r2SCAN+rVV10 run on tBuOH adsorbed on amorphous SiO2 with 4.1 OH per nm², molecularly adsorbed at 0.69 per nm² (remark: one small patch, and a learned potential made the glass; the surface is metastable, as it has a lower form) finished: length of the shortest O-H···O H-bond, measured from the surface H atom to the acceptor = 1.70 Å, largest C-O bond length change, adsorbed minus free molecule = 0.042 Å, largest adsorption-induced change in C-C bond length = -0.010 Å